DFT results

RPBE gives diffusion of Au along the Ir(111)–α-quartz SiO2(0001) coincidence boundary, SiO2 being O-terminated (periodic interface cell with 13:4 surface cells, 13.9° between the lattices, SiO2 strain -0.4% × -0.4%) (remark: the same calculation in r2SCAN missed its lab check; an idealized interface) a vacancy-mediated migration barrier of substitutional Au on Ir sites along [-101], as an Au–vacancy pair of 2.98 eV and a vacancy-mediated migration barrier of substitutional Au on Ir sites along [1-21], as an Au–vacancy pair of 2.98 eV.